Simulation summary

We ran r2SCAN on a K dopant on a Sr site in As2 La1 Pd2 Sr1 [P-3m1, trigonal] (sublattice concentration 1/4) and found that its lattice constant a is 4.326 Å, its lattice constant c is 8.625 Å, its mean distance from the doped site to its 12 nearest neighbours is 3.377 Å and its change in volume per atom is 0.905 %.

When the (100) facet of alpha-La2WO6 (11.0-Å-thick slab) is calculated with r2SCAN, the electron affinity is 3.86 eV.

When Ca3 Pt1 Zn3 [P-1, triclinic] is calculated with r²SCAN+SOC, the density of states within about 0.4 eV of the Fermi level is 0.563 states/eV per atom.

When a neutral Zn vacancy (site 1 of 4) in Pd4 Y1 Zn8 [C2/m, monoclinic] (26-atom simulation cell) is calculated with HSE06, the density of states within about 0.4 eV of the Fermi level is 0.361 states/eV per atom.

When a neutral Sc-on-Al antisite defect in Al2 Pt3 Sc1 [P63/mmc, hexagonal] (48-atom simulation cell) is calculated with r²SCAN+rVV10, the density of states within about 0.4 eV of the Fermi level is 0.263 states/eV per atom.

When a neutral Zr vacancy (6-fold site) in C3 Mo2 Zr2 [R3m, rhombohedral] (28-atom simulation cell) is calculated with r2SCAN, the density of states within about 0.4 eV of the Fermi level is 0.480 states/eV per atom.

We ran r²SCAN+rVV10 on the (001) facet of YP5 (yttrium pentaphosphide) [P21/m, monoclinic] (5.2-Å-thick slab) and found that its work function is 4.76 eV.

We ran SevenNet-l3i5 (machine-learned potential) on Ti3TaC2N2 [R-3m] and found that its bulk modulus is 311 GPa.

When the (001) facet of YbBr2 (ytterbium dibromide) [Pnnm, orthorhombic] (10.6-Å-thick slab) is calculated with r2SCAN (remark: 4f levels left out), the calculated smallest direct gap is 4.950 eV.

We ran BEEF-vdW on S5 V3 [P-1, triclinic] and found that its density of states within about 0.4 eV of the Fermi level is 0.574 states/eV per atom, its spin polarisation near the Fermi level is 10.83 % and its largest spin moment on one atom is 1.560 μB.

We ran PBEsol+DMFT on the (110) surface of FePd2Au [P4/mmm] (3.9 Å film) and found that its calculated band gap is 0.00 eV.

When the (100) surface of In5PAs2Sb2 [Imm2] (6.6 Å film) is calculated with LDA, the ionization potential is 4.99 eV.

We ran r2SCAN on a neutral Zn-on-Al antisite defect in Al1 Fe2 Zn1 [P4/mmm, tetragonal] (32-atom cell, μ_i = μ_i(pure element)) and found that its formation energy is 0.38 eV.

In the lab, undoped Y2O3 (Ia-3) shows a band gap of 5.6 eV (approximate). We ran vdW-DF-C09 on Si substituting for O in cubic Y2O3 [Ia-3] (1 in 24) and found that its calculated widest gap near the Fermi level is 1.877 eV and its calculated gap between filled and empty levels is 1.463 eV.

When the (10-10) facet of Ni5 Pd1 [P-62m, hexagonal] (7.5-Å-thick slab) is calculated with HSE12s (remark: doubtful), the work function is 4.02 eV.

When YSc3Al2N6 [P2/m] is calculated with HISS, the calculated widest gap near the Fermi level is 1.984 eV and the calculated gap between filled and empty levels is 1.984 eV.

When a two-dimensional structure of Hf3 S2 Se8 Zr2 [Cm, monoclinic] (1-layer) is calculated with HSE06+D3(BJ), the calculated band gap is 1.36 eV.

When the (10-10) surface of ScPd6Sn2 [P-62m] (19.4 Å film) is calculated with HSE06 (remark: doubtful: it includes the strain energy of another functional's geometry), the surface energy is 1.24 J/m².

We ran SOGGA on the (110) facet of Pd2 Sc1 Ti1 [P4/mmm, tetragonal] (6.7-Å-thick slab) and found that its work function is 3.74 eV.

We ran PBEsol on Ir2Rh7 [P-31m] (remark: without LO-TO splitting) and found that its highest zone-center phonon frequency is 234 cm⁻¹.

When Al1 Fe1 Ga1 Ta6 [P-6, hexagonal] is calculated with AM05 (remark: doubtful: it includes the strain energy of another functional's geometry), the formation energy is -0.19 eV per atom.

We ran r2SCAN on the (010) facet of ZrTe2 (zirconium(IV) telluride) [C2/m, monoclinic] (5.8-Å-thick slab) and found that its mean distance to the nearest neighbour is 2.891 Å, its distance between the film's outermost nuclei is 4.476 Å and its shortest distance between two atoms is 2.810 Å.

We ran HISS on the (11-20) facet of Cu1 Sc1 Se2 [P3m1, trigonal] (3.9-Å-thick slab) and found that its ionization potential is 6.25 eV.

We ran r²SCAN+rVV10 on Cd2 S1 Se1 [Pmmn, orthorhombic] (remark: doubtful: it includes the strain energy of another functional's geometry) and found that its formation energy is -0.70 eV per atom.